Within HSE06, near-interface oxygen vacancy in a-Al$_2$O$_3$/a-InGaZnO$_4$ (z = 5.1 Å into a-Al$_2$O$_3$ (z = 0 at interface 2), bonding neighbors: 3 Al) (remark: one site in one model; one charge is only metastable; this method missed its lab check; includes rebonding) is found to have a vertical level above valence band of amorphous InGaZnO4 (charge 0 to +1) of 1.08 eV, a relaxation energy after the vertical transition (charge 0 to +1) of 2.02 eV and a mass-weighted displacement ΔQ between the charge states (+1/0) of 6.5 amu^½ Å.
Within LAK on r2SCAN geometries, an In atom (bonded to 6 O at 2.10 to 2.45 Å) in a-InGaO (In:Ga = 2:1) (no defects, quench #2) (remark: such values missed their lab check, which had only other elements; a learned potential made the glass) is found to have a quadrupole coupling C_Q of ¹¹⁵In of -168 MHz.
Within PBEsol, Lu-doped polar orthorhombic ZrO$_2$ (Pca2₁) with Lu on 6.25% of cation sites and charge-compensating vacancies on 1.56% of O sites (cell and ions relaxed to zero stress, single Zr$_{30}$Lu$_2$O$_{63}$ SQS cell) (remark: not checked against measurements) is found to have a mean optical permittivity of 5.43.
Within PBE0-D3(BJ)//ωB97X-D3(BJ), gaseous SiOFBr (name: bromofluorooxosilicon) (remark: not checked against measurements) is found to have a vertical electron affinity of 0.60 eV, an adiabatic electron affinity of 1.88 eV and an anion vertical detachment energy of 3.13 eV.
A substitutional Co atom in diamond cubic Si (charge -1, spin 1, about Cs symmetry, nucleus: Si with 4 Si at 2.34 to 2.36 Å, 5.93 Å from the atom with the most spin) was studied in HSE06 (remark: the isotropic part lacks core polarization), where its principal ²⁹Si hyperfine value (smallest in size) equals -6.29 MHz, its principal ²⁹Si hyperfine value (middle in size) equals -6.52 MHz and its principal ²⁹Si hyperfine value (largest in size) equals -8.97 MHz.
Within r2SCAN+rVV10 on rev-vdW-DF2 geometries, an ordered monolayer of the alkyne C14H26 (R-C≡CH → RCC* + ½ H2, R = dodecyl) on bare Co(0001) (4.76 molecules per nm², 1 per cell) (remark: not checked against measurements; uncertain by about 0.2 μB) is found to have a change in the ferromagnetic slab's spin moment on coating of -0.5 μB per molecule.
Ca$_3$Cu$_2$Al$_7$ (space group R$\bar{3}$m, #166) (r²SCAN geometry) was studied in HSE06 + Boltzmann transport with a constant mean free path (remark: the same calculation in r2SCAN missed its lab check), where its ordinary weak-field Hall coefficient at 295 K (negative if electron-like) (field along a) equals 1.05 ×10⁻¹⁰ m³/C, its ordinary weak-field Hall coefficient at 295 K (negative if electron-like) (field along c) equals 2.05 ×10⁻¹⁰ m³/C and its ordinary weak-field Hall coefficient at 295 K (negative if electron-like) (averaged over directions) equals 1.38 ×10⁻¹⁰ m³/C.
Sc-doped polar orthorhombic ZrO$_2$ (Pca2₁) with Sc on 6.25% of cation sites and charge-compensating vacancies on 1.56% of O sites ((001) film, +1% biaxial strain, Zr$_{30}$Sc$_2$O$_{63}$ SQS cell, homogeneous polarization switching with polar and spacer layers interchanged) was studied in r2SCAN+rVV10 (remark: not checked against measurements), where its switching barrier equals 31.3 meV per formula unit, its energy of the reversed state relative to the start, with the dopants left in place equals 9.6 meV per formula unit and its spontaneous polarization (half the charge switched along c) equals 45.9 μC/cm².
gaseous Rh(C5Me5)(CO)2 (name: dicarbonyl(pentamethylcyclopentadienyl)rhodium) was studied in ωB97M-V//ωB97X-D3(BJ), where its C 2p share of the extra electron's orbital in the relaxed anion equals 41 %, its Rh 4d share of the extra electron's orbital in the relaxed anion equals 30 %, its C 2s share of the extra electron's orbital in the relaxed anion equals 11 %, its O 2p share of the extra electron's orbital in the relaxed anion equals 9 %, its share of the extra electron's orbital in the relaxed anion that lies outside the free atoms' occupied shells equals 7 % and its root-mean-square radius of the extra electron's orbital in the relaxed anion equals 2.2 Å.
Within r2SCAN+rVV10, tetragonal P42/nmc HfO$_2$ with Ce substituting 6.25% of the cations (epitaxially strained to the (111) plane of the polar phase at +3% biaxial strain, in its own lowest-energy orientation, single Hf$_{30}$Ce$_2$O$_{64}$ SQS) (remark: the tetragonal cell is distorted, and is tetragonal only on average) is found to have a density of 10.097 g/cm³ and an effective polar phonon frequency of 279 cm-1.
gaseous CHFBrI⁻ (doublet, in loosely held pieces, anion of: bromofluoroiodomethane) was studied in ωB97X-D3(BJ), where its Hirshfeld spin population on the H atom equals 0.04, its Hirshfeld spin population on the F atom equals 0.12, its Hirshfeld spin population on the Br atom equals 0.14 and its Hirshfeld spin population on the I atom equals 0.01.
Within r2SCAN-D4/SMD//B3LYP-D4 with no outer waters, the aqueous conversion of [Y(NH3)(OH)(H2O)6]²⁺ (dodecahedral, singlet) to [Y(NH3)(OH)(H2O)4]²⁺ (octahedral, singlet) (mass-balanced with liquid-phase water) (remark: not checked against measurements) is found to have a standard Gibbs energy change at 25 °C of 10.7 kJ/mol.